{"formula": "orthorhombic Cs2MnSnTe4", "sg": "Fddd", "case": "(001) surface, slab thickness = 6.3 Å", "xc": "HISS", "maximum local spin moment [Bohr magnetons]": 4.597}
{"formula": "Hf6Fe5Co", "sg": "Immm", "case": "(001) surface, 13.2 Å film", "xc": "r2SCAN", "remark": "doubtful", "maximum local spin moment [Bohr magnetons]": 2.361}
{"formula": "trigonal KCrS2", "sg": "P-3m1", "case": "(11-20) surface, slab thickness = 7.2 Å", "xc": "r2SCAN", "maximum local spin moment [Bohr magnetons]": 3.144}
{"formula": "trigonal CsMnVCl6", "sg": "P312", "xc": "r2SCAN+rVV10", "maximum local spin moment [Bohr magnetons]": 4.523}
{"formula": "hexagonal LaHCl2", "sg": "P6_3/mmc", "case": "neutral missing La atom, calculated in a cell of 32 atoms", "xc": "MVS", "remark": "doubtful: differences from other cells or methods may come from unequal k-meshes, smearings or other settings", "maximum local spin moment [Bohr magnetons]": 0.265}
{"formula": "monoclinic La2NiPtO6", "sg": "C2/m", "xc": "PBEsol", "remark": "not the ground state", "maximum local spin moment [Bohr magnetons]": 1.435}
{"formula": "MgCoCrS4", "sg": "Imma", "xc": "PBEsol+U", "maximum local spin moment [Bohr magnetons]": 3.173}
{"formula": "tetragonal Sr2FeAlO6", "sg": "P4/mmm", "xc": "PBEsol", "maximum local spin moment [Bohr magnetons]": 2.364}